Calculations on Lu4Sr2BaO9 in R3 with PBEsol yield an elastic constant C33 of 240.7 GPa, an elastic constant C44 of 43.77 GPa, a highest zone-centre vibration of the computed cell of 682.0 cm⁻¹, an energy of mixing from Ba3Lu4O9 and Sr3Lu4O9 in the R3 structure of -10.21 meV/atom, a Poisson's ratio (Hill average) of 0.301 and a longitudinal speed of sound in a polycrystal of 5.063 km/s.
With DD-r2SCANH, we obtain for HgZnSe2 in Pmc21 a calculated band gap of 1.1 eV.
Calculations on Ge2Sn5Si in Cmm2 (+1.5% biaxial strain in the (001) plane) with GFN1-xTB (tight binding) (remark: doubtful: it relaxed to a cell whose proportions differ from the given one's by over 8%) yield a lowest optical phonon at the zone centre (negative if imaginary) of 15.72 cm⁻¹.
With HISS, we obtain for Sc2CoPd in P4/mmm a net magnetic moment of 0.2 μB per atom.
With r2SCAN, we obtain for Fe4LaCa3C4 in I4mm a volume of 16 Å³ per atom.
With LDA, we obtain for AlRhMo2 in Pmmm a volume of 14 Å³ per atom.
Calculations on NbTiC2 in P4/mmm with PBEsol yield a volume of 10 Å³ per atom.
With r2SCAN, we obtain for Zr2ScLa3Mg2O2 in Fmmm a mean distance from La to its 2 nearest neighbours of 2.624 Å.
Calculations on cubic double perovskite TaAlSr2O6 (+2.4% uniaxial strain along [001], other dimensions held) with HSE06 yield a calculated smallest direct gap of 5.162 eV, an energy relative to the unstrained cell of 6.123 meV/atom and a uniaxial stress, positive in tension of 6.607 GPa.
Calculations on Cr2Ba2OSe2F2 in I4/mmm with PBEsol (remark: not the ground state) yield a transverse speed of sound in a polycrystal of 2.356 km/s and an elastic Debye temperature of 295.8 K.
With vdW-DF-cx, we obtain for NiMg2N2 in C2/m (+3% biaxial strain in the (001) plane, other dimensions held) a density of states within about 0.2 eV of the Fermi level of 0.223 states/eV per atom.
Calculations on CuSiSO2 in Pmc21 (at 2 GPa) with rVV10 yield a lowest optical phonon at the zone centre (negative if imaginary) of 66.10 cm⁻¹.